Simulation summary

crystal; case; method; remark; result
beryllium at the Σ5 (310)[001] symmetric tilt grain boundary in bcc molybdenum; area per solute atom of 0.78 nm²; r2SCAN; only its sign was checked against measurements; "Rice-Wang change in the work of separation per solute atom (negative if embrittling) (solute at its most stable site on either fracture surface) -0.33 eV; change in the work of separation per area (solute at its most stable site on either fracture surface) -0.07 J/m²"
Au solute at the Σ3 (112)[1-10] STGB in fcc Cu; area per solute atom of 0.63 nm²; RPBE; only its sign in r2SCAN was checked against measurements; Rice-Wang change in the work of separation per solute atom (negative if embrittling) (solute at its most stable site on either fracture surface) -0.39 eV
θ-CuAl2(001) (Al-terminated)/TiN(001) CSL interface with Co in place of Al; 1 solute per 0.72 nm², 1:4 surface unit cell match, twist angle 0°, TiN strain 0.3% and 0.3%; RPBE; "the same calculation in r2SCAN missed its lab check; an idealized interface, with no sites tried inside the TiN"; Rice-Wang change in the work of separation per solute atom (negative if embrittling) (solute on the TiN fracture surface) 3.40 eV
Sb substituting for Si at the coincidence interface of Si-terminated NiSi2(111) with Ta-terminated WC-type TaN(0001); one solute atom per 0.88 nm², matched at 7:12 surface cells, rotated by 10.9°, TaN strained by -1% and -1%; r2SCAN; "this method missed its lab check; an idealized interface, with no sites tried inside the TaN; the host has moments that may be an artifact; the conductor would break within itself first"; "Rice-Wang change in the work of separation per solute atom (negative if embrittling) (solute on the NiSi2 fracture surface) -1.68 eV; change in the work of separation per area (solute on the NiSi2 fracture surface) -0.31 J/m²"
interstitial O at the (114)[1-10] symmetric tilt grain boundary in C11b WSi2; one solute atom per 0.82 nm²; RPBE; not checked against measurements; Rice-Wang change in the work of separation per solute atom (negative if embrittling) (solute at its most stable site on either fracture surface) -2.52 eV
Mn substituting for Si at the coincidence interface of C54 TiSi2(001) with Ta-terminated WC-type TaN(0001); one solute atom per 1.38 nm², matched at 7:19 surface cells, rotated by 4.2°, TaN strained by -1.2% and -1.8%, with a the shortest axis and c the longest; r2SCAN; "this method missed its lab check; an idealized interface, with no sites tried inside the TaN; may depend strongly on the coverage; the host has moments that may be an artifact; the conductor would break within itself first"; "Rice-Wang change in the work of separation per solute atom (negative if embrittling) (solute on the TiSi2 fracture surface) -0.19 eV; change in the work of separation per area (solute on the TiSi2 fracture surface) -0.02 J/m²"
Ru_Cu at the Al-terminated θ-CuAl2(001)/N-terminated WC-type TaN(0001) coincidence interface; 1 solute per 1.08 nm², 3:15 surface unit cell match, twist angle 15°, TaN strain 0.1% and -3.7%; PBEsol; "the same calculation in r2SCAN missed its lab check; an idealized interface, with no sites tried inside the TaN; the fracture surfaces are metastable; the conductor would break within itself first"; Rice-Wang change in the work of separation per solute atom (negative if embrittling) (solute on the CuAl2 fracture surface) -0.24 eV
Au atom at the Cu/Ta2N coincidence interface with Cu(111) parallel to Ta-terminated trigonal Ta2N(0001); 1 solute per 0.72 nm², 13:9 surface unit cell match, twist angle 13.9°, Ta2N strain -1.2% and -1.2%; RPBE; "the same calculation in r2SCAN missed its lab check; an idealized interface, with no sites tried inside the Ta2N; the conductor would break within itself first"; Rice-Wang change in the work of separation per solute atom (negative if embrittling) (solute on the Cu fracture surface) -0.30 eV
germanium at the coincidence-lattice interface of molybdenum (110) with the (0001) face of β-phase Si3N4; 1 solute per 1.05 nm², 15:2 surface unit cell match, twist angle 19.5°, Si3N4 strain 3.6% and 1.5%; RPBE; "the same calculation in r2SCAN missed its lab check; an idealized interface, with no sites tried inside the Si3N4; the fracture surfaces are metastable"; Rice-Wang change in the work of separation per solute atom (negative if embrittling) (solute on the Mo fracture surface) -0.73 eV
Mn-doped Rh(111)/bilayer graphene coincidence interface; area per solute 0.81 nm², commensurate at 13:16 surface cells, twist angle of 13.9°, in-plane strains of -1.6% and -1.6% in the graphene; RPBE+D4; "the same calculation in r2SCAN missed its lab check; an idealized interface, with no sites tried inside the graphene; its dispersion energy is unsure; its electronic state is unsure"; Rice-Wang change in the work of separation per solute atom (negative if embrittling) (solute on the Rh fracture surface) -0.10 eV
Mn at the Rh(111)/TiN(001) coincidence interface; 1 solute per 1.00 nm², 16:11 surface unit cell match, twist angle 4.3°, TiN strain 2.4% and -0.8%; r2SCAN; "this method missed its lab check; an idealized interface, with no sites tried inside the TiN; the host has moments that may be an artifact"; "Rice-Wang change in the work of separation per solute atom (negative if embrittling) (solute on the TiN fracture surface) 2.87 eV; change in the work of separation per area (solute on the TiN fracture surface) 0.46 J/m²"
substitutional Cu on the Sc site at the Al3Sc(111)/Ru(0001) coincidence interface; 0.87 nm² of interface per solute atom, supercell with 3:13 surface cells, rotation angle 16.1°, in-plane strains in Ru of 2.7% and 2.7%; RPBE; "the same calculation in r2SCAN missed its lab check; an idealized interface, with no sites tried inside the Ru; the conductor would break within itself first"; Rice-Wang change in the work of separation per solute atom (negative if embrittling) (solute on the Al3Sc fracture surface) 0.93 eV
Ru at the coincidence interface of Rh(111) with bcc Ta(110); one solute atom per 0.75 nm², matched at 6:5 surface cells, rotated by 19.5°, Ta strained by -0.4% and -2.4%; PBEsol; "the same calculation in r2SCAN missed its lab check; an idealized interface, with no sites tried inside the Ta; the conductor would break within itself first"; Rice-Wang change in the work of separation per solute atom (negative if embrittling) (solute on the Ta fracture surface) 0.09 eV
Mn replacing Si at the Ti-terminated TiN(111)/C54 TiSi2(001) coincidence interface; one solute atom per 1.38 nm², matched at 7:19 surface cells, rotated by 4.2°, TiN strained by -3.1% and -3.6%, with a the shortest axis and c the longest; r2SCAN; "this method missed its lab check; an idealized interface, with no sites tried inside the TiN; may depend strongly on the coverage; the host has moments that may be an artifact; the interface was relaxed in a higher electronic state; the conductor would break within itself first"; "Rice-Wang change in the work of separation per solute atom (negative if embrittling) (solute on the TiSi2 fracture surface) -0.47 eV; change in the work of separation per area (solute on the TiSi2 fracture surface) -0.05 J/m²"
Al-terminated θ-CuAl2(001)/O-terminated α-quartz SiO2(0001) coincidence interface with Mo on the Cu site; 1 solute per 1.08 nm², 3:5 surface unit cell match, twist angle 15°, SiO2 strain 3.5% and -0.4%; RPBE; "the same calculation in r2SCAN missed its lab check; an idealized interface, with no sites tried inside the SiO2; the partner has distorted; the conductor would break within itself first; the fracture surfaces are metastable; the bare oxygen-rich face may have a lower form"; Rice-Wang change in the work of separation per solute atom (negative if embrittling) (solute on the CuAl2 fracture surface) 0.60 eV
silver at the coincidence-site-lattice interface between ruthenium (0001) and titanium (0001); 1.01 nm² of interface per solute atom, supercell with 16:13 surface cells, rotation angle 13.9°, in-plane strains in Ti of 2.2% and 2.2%; RPBE; "the same calculation in r2SCAN missed its lab check; an idealized interface, with no sites tried inside the Ti; a lower structure may exist; the conductor would break within itself first"; Rice-Wang change in the work of separation per solute atom (negative if embrittling) (solute on the Ru fracture surface) -1.36 eV